orthorhombic WRh5 (Amm2) by mBEEF → electronic density of states near the Fermi level (within about 0.2 eV) 0.967 states/eV per atom